Computed values

GGA-PBEsol gives NiAs-type SnCu a N(E) within ~0.2 eV of EF of 0.329 states/eV per atom, an average band velocity magnitude at EF of 11.60 10⁵ m/s, an orientationally averaged unscreened plasma frequency of 8.278 eV, a Drude plasma frequency for light polarized in the basal plane of 8.590 eV, a c-axis Drude plasma frequency of 7.614 eV and a ⟨ρλ⟩ (orientational average) of 8.872 10⁻¹⁶ Ω m².
HSE06 hybrid DFT predicts that ordered KTa0.5Nb0.5O3 (space group P4/mmm) (uniaxially strained by +3% along [100]) has a calculated lowest direct band-gap energy E_dir of 3.325 eV.
rev-vdW-DF2 gives ordered Sn0.25Ge0.75Se (space group Pm) (uniaxially strained by -1% along [100]) a cell volume per atom of 24.4 Å3/atom.
r2SCAN meta-GGA gives ReO3-type ScF3 (remark: doubtful) a directionally averaged hole effective mass (harmonic mean) of 3.743 m_e.
r2SCAN meta-GGA gives WTiMo2Te8 (space group P3m1) a N(E) within ~0.4 eV of EF of 0.238 states/eV per atom.
GGA-PBE gives a freestanding sheet of ordered InSe0.5S0.5 (remark: doubtful) a directionally averaged hole effective mass (harmonic mean) of 3.524 m_e.
DFT-LDA predicts that AsSb3 (space group Cm) (under biaxial strain of +1% in the (100) plane) has a strain energy of 1.201 meV per atom and an average in-plane normal stress (+ tensile, − compressive) of 0.786 GPa.
GGA-PBE predicts that inverse spinel Co2SnO4 (space group Imma) (remark: not the ground state) has a ΔEf of -1.02 eV atom⁻¹.
PET-OMat-S (machine-learned potential) gives ordered SnS0.4Se0.4Te0.2 (space group R-3m) a ΔEf of -0.39 eV atom⁻¹.
GFN1-xTB (tight binding) predicts that SnGeSi4 (space group P3m1) has a cell volume per atom of 23.8 Å3/atom.
PET-MAD-S 1.6 (machine-learned potential) predicts that ordered Zr0.5Ti0.5TaSi (space group Amm2) has a lowest zone-center optical phonon frequency (negative if imaginary) of -104.9 cm⁻¹.
DFT-LDA predicts that Ti2CoCu (space group P4/mmm) has a N(E) within ~0.2 eV of EF of 1.308 states/eV per atom and an average band velocity magnitude at EF of 2.440 10⁵ m/s.
r2SCAN meta-GGA predicts that CrSi2-type WAl2 (space group P6222) has a calculated energy gap of 0.00 eV.
CHGNet 0.3.0 (machine-learned potential) gives La2RuAlO6 (space group P4/mmm) (at a pressure of 4.5 GPa) a cell volume per atom of 11.7 Å3/atom.
r2SCAN+D3(BJ) gives Cs3HI2 (space group P4/mmm) (remark: doubtful: it includes the strain energy of another functional's geometry) a ΔEf of -1.30 eV atom⁻¹.
MACE-MPA-0 (machine-learned potential) predicts that Y2TaAsO8 (space group Cm) has a Hill-averaged shear modulus GH of 69.99 GPa, a VRH Young's modulus of 180.9 GPa, a ν (Hill average) of 0.292, a longitudinal sound velocity vl (polycrystalline) of 6.198 km/s, a polycrystalline shear wave velocity of 3.359 km/s and an elastic-constant Debye temperature TD of 480.4 K.